DFT results

compound, space group, system, method, remark, result
amorphous indium zinc oxide with an atomic In:Zn ratio of 1:2, -, "Zn atom (bonded to 4 O; to 5 O without the defect; 3.70 Å from the defect) at an O vacancy holding one H (charge -1; as H on metal; the missing O was bonded to 3 In and 2 Zn; nearest metals In at 1.8 Å, Zn at 2.1 Å, In at 2.3 Å, In at 2.8 Å and Zn at 2.9 Å)", HSE06 on r2SCAN geometries, "such values missed their lab check; a learned potential made the glass; it may ionize in a larger cell; metals trap two of the electrons, and in HSE06 such forms are almost never as stable as charge +1", quadrupole coupling C_Q of ⁶⁷Zn -20.4 MHz
Al1 Ir1, Pm-3m, "substitutional Ni on the Ir sublattice at an anti-phase boundary on (110), R = 1/2[1-11], after in-plane sliding away from the ideal structure", r²SCAN, -, Bader charge of Ni (on the site nearest the fault plane) -0.98 e; distance from Ni to its nearest atom (on the site nearest the fault plane) 2.50 Å; Bader charge of Ni (far from the fault) -0.94 e; distance from Ni to its nearest atom (far from the fault) 2.542 Å; relaxation volume (far from the fault) -2.5 Å³
amorphous gallium zinc oxide with an atomic Ga:Zn ratio of 1:2, -, "O atom (bonded to 2 Ga and 2 Zn; 3.77 Å from the defect) at an O vacancy (charge +2; the missing O was bonded to 1 Ga and 3 Zn; nearest metals Zn at 2.1 Å, Ga at 2.3 Å, Zn at 2.5 Å, Zn at 2.7 Å and Zn at 2.9 Å)", LAK on r2SCAN geometries, such values missed their lab check; a learned potential made the glass; includes a lasting rearrangement of the glass, quadrupole coupling C_Q of ¹⁷O 2.53 MHz
SiO2/Si0.75Ge0.25(001) strained to Si, -, "Si atom (bonded to 1 O at 1.68 Å, 2 Si at 2.34 to 2.46 Å and 1 Ge at 2.44 Å; 1.4 Å from the defect's centre; 0.9 Å into the amorphous SiO2 from the interface) at an O vacancy (charge 0; 1.8 Å into the amorphous SiO2 from the interface) in a stack", PBEsol ΔSCF on HSE06 geometries, atoms' shifts narrowly missed their lab check; one small model of the interface; the alloy is an ordered stand-in; the frozen core made Si's shifts 12% too large in test molecules, core-level Si 2p binding-energy shift (relative to the same atom without the defect) -0.59 eV; initial-state part of the Si 2p shift (relative to the same atom without the defect) -0.27 eV; final-state (screening) part of the Si 2p shift (relative to the same atom without the defect) -0.32 eV